DFT results

Crystal & Case & Method & Remark & Result \\
\hline
a-HfO$_2$ (6.7 OH/nm²) & reaction O-H* + ZrCp(NMe2)3 → O-Zr(C5H5)(NMe2)2* + HNMe2 (ZrCp(NMe2)3 = (cyclopentadienyl)tris(dimethylamido)zirconium) at a full inhibitor layer of (dimethylamino)trimethylsilane (bound by SiMe3(NMe2) + H* → SiC3H9* + C2H7N; 2.5 per nm²), 1.19 nm² cell & ωB97M-V//r2SCAN+rVV10 & not checked against measurements; a surface atom is drawn up, over an unknown barrier; one patch of a glass that a learned potential made; other bonds change too & ΔE$_{rxn}$ (separated reactants → separated products) 0.18 eV \\
wz-CoO(0001) with 5.7 bridging OH nm⁻², as a model of the native oxide on cobalt & reaction HfCl4 → HfCl3* + Cl* at a full inhibitor layer of 3-hexyne (bound by hexyne + H* → C6H11*; 2.8 per nm²), 1.40 nm² cell & optB88-vdW//r2SCAN+rVV10 & not checked against measurements; the top may be a constrained point on the way into the layer; the top of the way in, as none of the reaction's own was located; this method nearly closes the oxide's gap & ΔE$_{TS}$ (vs. separated reactants) 0.07 eV; inhibitor-induced shift in transition-state energy (inhibited minus uninhibited surface, each at its best site) 2.62 eV \\
(110)-oriented Mo with a (2×1) superstructure of O in threefold hollows (one O per two surface Mo atoms) & reaction MoCl5 → MoCl4* + Cl* at a full inhibitor layer of butanethiol (bound by BuSH → C4H9S* + ½ H2; 5.0 per nm²), less one molecule per cell,, 1.82 nm² cell, gas at 10 Pa & transition-state theory on rev-vdW-DF2//r2SCAN+rVV10 & not checked against measurements; a product has no bond to the surface, and might desorb; an unconfirmed saddle; each molecule is taken to wait as the bound ion; the adsorbed precursor is ionized, so this holds only at about one per cell; the product can fall back, so it assumes a further step that takes 1 s; the reference layer relaxed to a lower form; with estimated vibrations & common logarithm of the net per-site reaction rate in s⁻¹ at 250 °C, competition from other reactions ignored -2.8; common logarithm of the net per-site reaction rate in s⁻¹ at 400 °C, competition from other reactions ignored -5.2; common logarithm of the net per-site reaction rate in s⁻¹ at 550 °C, competition from other reactions ignored -6.8 \\
clean Cu(100) & reaction Hf(NMe2)4 → C8H23HfN4* + H* (by C-H scission; Hf(NMe2)4 = tetrakis(dimethylamido)hafnium) at a full inhibitor layer of aniline (bound by aniline → C6H6N* + ½ H2; 3.9 per nm²), less one molecule per cell,, 1.01 nm² cell & rev-vdW-DF2//r2SCAN+rVV10 & not checked against measurements; from a constrained structure, not a true saddle; the inhibitors move aside, over an unknown barrier & ΔE$_{TS}$ (vs. separated reactants) 0.38 eV; E$_a$ from the adsorbed state 1.31 eV \\
clean Ru(0001) & bis(acetylacetonato)dicarbonylruthenium adsorbed on a full inhibitor layer of butanethiol (bound by BuSH → C4H9S* + ½ H2; 5.7 per nm²), 1.57 nm² cell & r2SCAN+rVV10 & not checked against measurements & molecular E$_{ads}$, negative for exothermic adsorption -0.62 eV \\
a-SiO$_2$ (4.1 OH/nm²) & reaction O-H* + AlMe2(OiPr) → O-AlMe(OiPr)* + CH4 (AlMe2(OiPr) = isopropoxodimethylaluminium) at a full inhibitor layer of bis(dimethylamino)dimethylsilane (bound by SiMe2(NMe2)2 + H* → SiC4H12N* + C2H7N; 2.1 per nm²), 1.45 nm² cell, gas at 10 Pa & transition-state theory on optB88-vdW//r2SCAN+rVV10 & not checked against measurements; one patch of a glass that a learned potential made; the slab has a lower form; with estimated vibrations & common logarithm of the net per-site reaction rate in s⁻¹ at 150 °C, competition from other reactions ignored -0.8 \\
β-Si$_3$N$_4$(0001) surface terminated with 6.0 OH nm⁻² and 6.0 NH nm⁻² & reaction N-H* + Mo(PhEt)2 → N-Mo(PhEt)(PhEt·H)* (Mo(PhEt)2 = bis(ethylbenzene)molybdenum), 1.50 nm² cell & rev-vdW-DF2//r2SCAN+rVV10 & r2SCAN+rVV10 missed its lab check on barriers; a lower path may exist; a structure isn't fully relaxed; its electronic state is in doubt; the slab has a lower form & E$_a$ from the adsorbed state 4.95 eV; ΔE$_{TS}$ (vs. separated reactants) 4.15 eV \\
clean (100)-oriented TiN surface & reaction [C6H5O3P]H* + Ru(EtCp)2 → [C6H5O3P]Ru(EtCp)* + EtCpH (Ru(EtCp)2 = bis(ethylcyclopentadienyl)ruthenium) at a full inhibitor layer of phenylphosphonic acid (bound by PhPO3H2 → PC6H6O3* + ½ H2; 4.5 per nm²), less one molecule per cell,, 1.78 nm² cell, gas at 10 Pa & transition-state theory on optB88-vdW//r2SCAN+rVV10 & not checked against measurements; a higher saddle may lie on the way; no saddle was found; the products lie above the transition state; with estimated vibrations & common logarithm of the net per-site reaction rate in s⁻¹ at 150 °C, competition from other reactions ignored -23.6; common logarithm of the net per-site reaction rate in s⁻¹ at 250 °C, competition from other reactions ignored -18.3; common logarithm of the net per-site reaction rate in s⁻¹ at 350 °C, competition from other reactions ignored -14.7 \\